Simulation summary

- NH2 adsorbed on an Ir(111) slab already carrying 2.5 Me-amd per nm², 1.61 nm² cell, Me-amd: N,N'-dimethylacetamidinate: RPBE//rev-vdW-DF2 (remark: the same calculation in rev-vdW-DF2 missed its lab check on clean surfaces) formation energy referenced to gas-phase NH3 and H2 0.29 eV